cerium sesquisulfide (Ce2S3), (001)-cut slab, about 8 Å thick, with O for the outermost S
functional: DFT-PBEsol
⟨dNN⟩: 2.497 Å
separation of the outermost nuclei along the surface normal: 5.839 Å
distance from a substituent to the closest unsubstituted atom of the slab: 2.275 Å

ScTiIr(10-10) surface in P-62m, 9.4 Å film
functional: vdW-DF3-opt1
electron work function: 3.60 eV

ordered Hf0.5Zr0.5GeO4 in Pm, neutral hydrogen at an interstitial site (H_i), 24-atom cell, from the pure elements
functional: DFT-PBEsol
formation enthalpy: 0.87 eV

HfTi2Se6 in P-31m, nanosheet, 1 layer
functional: vdW-DF3-opt1
density of states N(E) averaged over approximately EF ± 0.2 eV: 0.290 states/eV per atom